{"formula": "ScCoGa", "sg": "Cmcm", "xc": "PBEsol", "ΔEf [eV/atom]": -0.56}
{"formula": "TaNbB2", "sg": "I41md", "xc": "PBE", "ΔEf [eV/atom]": -0.79}
{"formula": "trigonal MgCaAsH", "sg": "No. 156", "xc": "PBE", "ΔEf [eV/atom]": -0.71}
{"formula": "NpBi", "sg": "P4/mmm", "xc": "PBE", "ΔEf [eV/atom]": 0.08}
{"formula": "tetragonal LuBa2O3F", "sg": "No. 129", "xc": "HSEsol", "ΔEf [eV/atom]": -3.36}
{"formula": "orthorhombic PtRhB", "sg": "No. 43", "xc": "r²SCAN", "ΔEf [eV/atom]": -0.34}
{"formula": "triclinic TiNa2Ge2O7", "sg": "No. 2", "xc": "r²SCAN", "ΔEf [eV/atom]": -2.27}
{"formula": "Mn2(OH)3I", "sg": "P21/m", "xc": "r²SCAN", "ΔEf [eV/atom]": -1.34}